Crystal & System & Method & Remark & Result \\
\hline
amorphous In-Ga-Zn oxide (In:Ga:Zn = 1:3:6) & Zn atom (bonded to 4 O at 1.97 to 2.06 Å), defect-free, quenched sample 1 & r2SCAN & such values missed their lab check; a learned potential made the glass & nuclear quadrupole coupling constant C_Q of ⁶⁷Zn 22.4 MHz; EFG tensor asymmetry 0.19 \\
low-density amorphous InGaZnO$_4$ (5.24 g/cm³) & Zn atom (bonded to 4 O; 3.25 Å from the defect) at interstitial H (charge -1; as a hydroxyl; nearest metals Zn at 2.7 Å, In at 2.8 Å, Ga at 2.8 Å, In at 3.0 Å and Zn at 3.1 Å) & LAK on r2SCAN geometries & such values missed their lab check; a learned potential made the glass; metals trap two of the electrons, and in HSE06 such forms are almost never as stable as charge +1; includes a lasting rearrangement of the glass; the sign means little, as η is near 1 & nuclear quadrupole coupling constant C_Q of ⁶⁷Zn -11.3 MHz \\
amorphous In-Ga-Zn-O (In:Ga:Zn = 2:1:2) & Zn atom (bonded to 4 O and 1 H; to 4 O without the defect; 2.03 Å from the defect) at an O vacancy holding one H (charge +1; as H on metal; the missing O was bonded to 2 Ga and 1 Zn; nearest metals Ga at 1.8 Å, Zn at 2.1 Å, Ga at 2.3 Å, Zn at 2.9 Å and In at 3.2 Å) & HSE06 on r2SCAN geometries & such values missed their lab check; a learned potential made the glass & nuclear quadrupole coupling constant C_Q of ⁶⁷Zn 39.9 MHz \\
non-crystalline In-Zn oxide of metal composition In:Zn = 1:5 & Zn atom (bonded to 4 O; 3.76 Å from the defect) at interstitial H (charge -1; as H on metal; nearest metals Zn at 1.6 Å, Zn at 1.7 Å, Zn at 2.7 Å, Zn at 2.8 Å and In at 2.8 Å) & HSE06 on r2SCAN geometries & such values missed their lab check; a learned potential made the glass; usually not the lowest form at this charge & nuclear quadrupole coupling constant C_Q of ⁶⁷Zn -30.1 MHz \\
amorphous In-Ga-Zn oxide (In:Ga:Zn = 5:1:6) & Zn atom (bonded to 4 O; 3.64 Å from the defect) at an O vacancy holding one H (charge +1; as H on metal; the missing O was bonded to 1 In, 1 Ga and 1 Zn; nearest metals Ga at 1.8 Å, Zn at 2.0 Å, In at 2.5 Å, Zn at 3.3 Å and In at 3.8 Å) & r2SCAN & such values missed their lab check; a learned potential made the glass; the sign means little, as η is near 1 & nuclear quadrupole coupling constant C_Q of ⁶⁷Zn 21.1 MHz; EFG tensor asymmetry 0.97 \\
non-crystalline In-Zn oxide of metal composition In:Zn = 1:3 & Zn atom (neighbours O at 1.91, 1.94 and 2.05 Å; nearest metal Zn at 2.74 Å; 3.91 Å from the defect) at interstitial H (charge +1; as a hydroxyl; nearest metals Zn at 2.3 Å, Zn at 2.4 Å, Zn at 2.5 Å, Zn at 2.6 Å and Zn at 2.7 Å) & r2SCAN & such values missed their lab check; a learned potential made the glass & nuclear quadrupole coupling constant C_Q of ⁶⁷Zn 39.4 MHz; EFG tensor asymmetry 0.70 \\
non-crystalline Ga-Zn oxide of metal composition Ga:Zn = 1:2 & Zn atom (bonded to 3 O; to 4 O without the defect; 2.49 Å from the defect) at an O vacancy (charge +2; the missing O was bonded to 1 Ga and 2 Zn; nearest metals Zn at 2.5 Å, Zn at 2.5 Å, Ga at 2.9 Å, Ga at 3.1 Å and Ga at 3.4 Å) & LAK on r2SCAN geometries & such values missed their lab check; a learned potential made the glass; includes a lasting rearrangement of the glass & nuclear quadrupole coupling constant C_Q of ⁶⁷Zn 43.7 MHz \\
non-crystalline In-Zn oxide of metal composition In:Zn = 1:2 & Zn atom (bonded to 5 O; 3.38 Å from the defect) at an O vacancy (charge +2; the missing O was bonded to 3 In and 2 Zn; nearest metals Zn at 2.2 Å, In at 2.4 Å, In at 2.4 Å, Zn at 2.4 Å and In at 2.6 Å) & LAK on r2SCAN geometries & such values missed their lab check; a learned potential made the glass & nuclear quadrupole coupling constant C_Q of ⁶⁷Zn 17.1 MHz \\
amorphous In-Ga-Zn-O (In:Ga:Zn = 3:1:2) & Zn atom (bonded to 4 O at 1.98 to 2.09 Å), defect-free, melt-quenched sample 1 & LAK on r2SCAN geometries & such values missed their lab check; a learned potential made the glass & nuclear quadrupole coupling constant C_Q of ⁶⁷Zn 25.7 MHz \\
amorphous In-Ga-Zn oxide (In:Ga:Zn = 4:1:1) & Zn atom (bonded to 3 O; to 4 O without the defect; 1.71 Å from the defect) at an O vacancy holding one H (charge -1; as H on metal; the missing O was bonded to 1 In and 2 Ga; nearest metals Zn at 1.7 Å, In at 1.8 Å, In at 2.3 Å, In at 2.4 Å and Ga at 3.5 Å) & HSE06 on r2SCAN geometries & such values missed their lab check; a learned potential made the glass; metals trap two of the electrons, and in HSE06 such forms are almost never as stable as charge +1 & nuclear quadrupole coupling constant C_Q of ⁶⁷Zn -15.0 MHz \\
amorphous In-Ga-Zn-O (In:Ga:Zn = 1:1:4) & Zn atom (bonded to 4 O; 2.63 Å from the defect) at interstitial H (charge -1; as H on metal; nearest metals Zn at 1.7 Å, Zn at 1.8 Å, Zn at 2.4 Å, Zn at 2.6 Å and Zn at 2.6 Å) & LAK on r2SCAN geometries & such values missed their lab check; a learned potential made the glass; usually not the lowest form at this charge & nuclear quadrupole coupling constant C_Q of ⁶⁷Zn -15.2 MHz \\
amorphous In-Ga-Zn oxide (In:Ga:Zn = 1:1:2) & Zn atom (bonded to 4 O; 2.52 Å from the defect) at interstitial H (charge +1; as a hydroxyl; nearest metals Zn at 2.2 Å, Zn at 2.5 Å, Zn at 2.5 Å, In at 2.7 Å and Zn at 3.1 Å) & LAK on r2SCAN geometries & such values missed their lab check; a learned potential made the glass & nuclear quadrupole coupling constant C_Q of ⁶⁷Zn -10.2 MHz \\